Calculated properties

Formula  Space group  System  Method  Remark  Axial component of the ⁴⁷Ti hyperfine tensor, (A∥ − a_iso)/2 [MHz]
wurtzite aluminum nitride  -  hafnium–titanium defect pair (Hf_Al–Ti_Al), charge +1, spin 1/2, about Cs symmetry, nucleus: Ti with 4 N at 1.94 to 2.08 Å, part of the defect and with the most spin  PBEsol on HSE06 geometries  transition-metal guests' couplings missed their lab check; the orbital term is left out, and may be large  12.0
beta-silicon nitride  P6_3/m, no. 176  carbon–titanium defect pair (C_Si–Ti_Si), charge -1, spin 1/2, about Cs symmetry, nucleus: Ti with 5 N at 1.93 to 2.42 Å, part of the defect and with the most spin  PBEsol on HSE06 geometries  transition-metal guests' couplings missed their lab check; the orbital term is left out, and may be large  -11.7